DFT results

Crystal; System; Theory; Shortest adsorbate–surface C–Ti distance [angstrom]
C2H2/TiN(100) adsorption system with a bare substrate; molecular adsorption, coverage 0.86 nm⁻²; vdW-DF2; 2.18